Calculated properties

Task: estimate the r²SCAN result for orthorhombic Al4NiHo in Cmcm, orthorhombic.
Answer: volume 16.9 Å³ per atom